Simulation summary

With r2SCAN+rVV10, we obtain for rhombohedral ordered Sn₀.₅Ge₁.₅O₃ (R3) an E_form of -1.56 eV per atom.
Calculations on tetragonal Ba₂OPo (P4/nmm) with DFT (PBEsol) yield a V/N of 32.0 A^3/atom.
With DFT (PBEsol), we obtain for Be2Zn3STe4 (R3m) (remark: doubtful) a mean clamped-ion dielectric constant of 8.063 and a direction-averaged n(0) of 2.840.
Calculations on Hf3ZrSb2 (C2/m) with r2SCAN meta-GGA yield a V/N of 22.1 A^3/atom.
Calculations on rhombohedral magnesium scandium oxide (MgSc₂O₄) (R3m) with HSE06 hybrid DFT yield a calculated smallest direct gap of 5.905 eV.
Calculations on orthorhombic La-Ir-Pt compound LaIrPt (Imma) with r2SCAN meta-GGA yield a DOS within ~0.2 eV of EF of 0.642 states/eV per atom.
With DFT (PBEsol), we obtain for tetragonal Ba-La compound Ba₃La (I4/mmm) a frequency of the lowest Γ-point optical mode (negative values denote imaginary frequencies) of 56.57 cm⁻¹, a phonon-limited in-plane resistivity ρab at room temperature of 48.29 μΩ·cm, a ρc (phonon-limited, 300 K) of 50.93 μΩ·cm, an electron-phonon coupling parameter of 0.514 and an electron mean free path λ (300 K) of 3.616 nm.
With HSE06 hybrid DFT, we obtain for PtAg2Au (P4/mmm) (remark: doubtful: the cell and its end members may not have kept one structure) an alloy formation enthalpy from the Pm3̄m parent compounds PtAg₃ and PtAu₃ of -34.16 meV per atom.
Calculations on PdSnSeS2 (C2/m) with r2SCAN+rVV10 yield a harmonic average of the effective mass of holes over crystal directions of 1.036 m_0, a frequency of the highest optical mode at Γ in the computed cell of 372.7 cm⁻¹ and an alloy formation enthalpy from the C2/m parent compounds PdSnSe₃ and PdSnS₃ of -3.389 meV per atom.
With mBEEF, we obtain for tetragonal strontium iridium hydride (Sr₂IrH₅) (I4mm) a harmonic average of the effective mass of holes over crystal directions of 1.030 m_0.
With HSE06 hybrid DFT, we obtain for cubic ordered Sr₀.₅Ca₀.₅Sc₂O₄ (F4̄3m) (+2.25% biaxial strain in the (110) plane) a V/N of 14.1 A^3/atom.
With r2SCAN meta-GGA, we obtain for monoclinic Ta₂Ti₂CN₃ (Pm) a D_calc of 10.10 g cm⁻³, an average nearest-neighbor distance ⟨dNN⟩ of 2.187 Å, an a of 5.586 Å, a unit cell dimension b of 2.952 Å, a cell parameter along the c axis of 5.811 Å and an angle between the a and c axes of the conventional cell of 118.6 deg.
With DFT-LDA, we obtain for cubic rubidium potassium phosphide (RbK₂P) (Fm3̄m) a V/N of 29.0 A^3/atom.
With PET-OMAD-S (machine-learned potential), we obtain for tetragonal strontium zinc tin germanide (SrZn₂SnGe) (I4mm) an E_form of -0.36 eV per atom.
With DD-RSH-CAM, we obtain for triclinic IBr₃ (P1̄) a calculated VBM–CBM gap of 2.95 eV.
With N12-SX, we obtain for HfZrTi2Ni4Ge4 (Pm) (+2.25% shear strain between [010] and [001]) (remark: doubtful: the k-points may have missed a band edge, or a crossing of bands) a calculated VBM–CBM gap of 0.75 eV.